Relaxed structures from a DFT study of Sn on Hf's site next to interstitial Cu in HfO2 (P21/c)

They can include metastable forms, forms that only their symmetry keeps from distorting, and reference structures, such as a clean host or a free molecule. Many lattices were held, and may come from another functional. Learned potentials proposed many of the starting structures, and made any amorphous part.

A supercell with the defect (1 Cu, 47 Hf, 96 O and 1 Sn atoms, charge +2, net moment 1 μB), relaxed in HSE06:
145
Lattice="-4.2489 10.3633 -5.2169 4.2489 10.3633 5.2169 11.0918 -5.1816 -5.2374" pbc="T T T"
Sn 7.542 5.375 -8.73
O 6.085 6.531 -7.912
O 6.61 3.848 -7.689
O 6.643 9.025 -7.728
O 8.472 0.877 -7.053
O 3.333 6.013 -7.017
O 8.444 6.049 -7.01
O 8.475 11.231 -7.047
Hf 5.078 10.153 -6.756
Hf 5.022 4.952 -6.696
Hf 7.309 2.376 -6.312
Hf 2.217 7.535 -6.312
Hf 7.28 7.593 -6.27
O 9.034 3.472 -6.08
O 9.015 -1.711 -6.046
O 3.881 3.439 -6.006
O 3.924 8.622 -6.044
O 9.011 8.642 -6.03
O -1.203 8.708 -6.031
O 10.807 -3.88 -5.359
O 5.748 1.259 -5.356
O 10.85 1.259 -5.355
O 10.845 6.442 -5.363
O 0.627 11.595 -5.365
O 10.856 11.637 -5.356
O 0.611 6.445 -5.336
O 5.72 6.433 -5.319
O 5.731 11.619 -5.345
O 1.124 9.092 -5.164
Cu -1.73 10.35 -5.232
O 6.199 3.919 -5.104
O 6.207 9.108 -5.107
O 8.067 1.739 -4.45
O 2.925 6.893 -4.422
O 8.031 6.916 -4.411
O -2.219 12.002 -4.412
O 2.926 12.089 -4.423
O 8.029 12.086 -4.433
Hf 9.741 -2.367 -4.165
Hf 9.782 2.821 -4.165
Hf 4.644 2.797 -4.146
Hf -0.41 7.916 -4.139
Hf 4.645 7.979 -4.131
Hf 9.759 7.996 -4.148
Hf -0.446 13.191 -4.129
Hf 4.656 13.168 -4.142
Hf 9.724 13.161 -4.149
Hf 6.925 0.219 -3.769
Hf 11.973 0.217 -3.706
Hf 1.77 5.379 -3.696
Hf 6.867 5.393 -3.697
Hf 11.991 5.401 -3.715
Hf 1.766 10.577 -3.712
Hf 6.86 10.577 -3.695
Hf 11.979 10.582 -3.718
Hf 6.868 15.752 -3.714
O 8.621 -0.834 -3.454
O -1.662 9.532 -3.49
O 3.47 4.296 -3.407
O 8.594 4.312 -3.44
O 3.461 9.484 -3.422
O 8.587 9.507 -3.433
O 3.471 14.673 -3.42
O 8.587 14.676 -3.407
O 5.338 1.313 -2.769
O 10.416 1.344 -2.74
O 0.198 6.504 -2.727
O 5.292 6.504 -2.717
O 10.421 6.52 -2.747
O 0.177 11.695 -2.746
O 5.289 11.69 -2.725
O 10.419 11.711 -2.746
O 5.302 16.869 -2.738
O 5.876 -1.379 -2.575
O 5.772 3.828 -2.498
O 0.653 3.855 -2.508
O 10.908 3.85 -2.526
O 0.624 9.017 -2.533
O 5.769 9.023 -2.501
O 10.9 9.037 -2.534
O 0.665 14.211 -2.51
O 5.78 14.195 -2.509
O 7.594 0.849 -1.828
O 2.491 6.034 -1.806
O 7.605 6.035 -1.815
O 12.725 6.058 -1.831
O 2.477 11.22 -1.819
O 7.602 11.232 -1.811
O 2.511 16.446 -1.819
Hf 4.446 -0.225 -1.683
O 2.535 0.825 -1.735
Hf 9.335 4.967 -1.555
Hf 9.326 10.151 -1.552
Hf -0.916 4.979 -1.533
Hf 4.21 4.955 -1.525
Hf 4.204 10.143 -1.532
Hf -0.878 10.174 -1.515
Hf -0.909 15.321 -1.527
Hf 4.224 15.323 -1.548
Hf 1.256 2.436 -1.102
Hf 6.468 2.386 -1.091
Hf 11.546 2.376 -1.108
Hf 1.329 7.55 -1.084
Hf 6.433 7.546 -1.098
Hf 11.546 7.565 -1.116
Hf 1.328 12.745 -1.092
Hf 6.414 12.719 -1.083
Hf 1.301 17.885 -1.098
O 3.018 3.433 -0.786
O 8.167 3.456 -0.817
O 13.286 3.451 -0.823
O 3.041 8.632 -0.806
O 8.158 8.63 -0.835
O 3.042 13.825 -0.815
O 4.868 6.427 -0.111
O 9.986 6.435 -0.143
O 4.863 11.604 -0.11
O 0.243 3.924 0.101
O 5.339 3.914 0.111
O 10.469 3.925 0.091
O 0.248 9.12 0.094
O 5.35 9.1 0.123
O 10.472 9.112 0.061
O 0.232 14.3 0.099
O 5.347 14.288 0.102
O 0.227 19.543 0.169
O 2.061 6.898 0.801
O 7.183 6.899 0.783
O 12.272 6.917 0.793
O 2.063 12.092 0.794
O 7.168 12.062 0.832
O 2.081 17.284 0.788
Hf 8.915 7.955 1.023
Hf 3.774 7.983 1.084
Hf 3.777 13.172 1.068
Hf 6.01 5.402 1.512
Hf 6.004 10.542 1.518
O 2.589 4.275 1.812
O 2.626 9.507 1.804
O 7.765 9.483 1.789
O 2.61 14.687 1.793
O 4.437 6.51 2.497
O 4.484 11.703 2.503
O 4.925 9.026 2.751
Hf 3.336 10.165 3.701
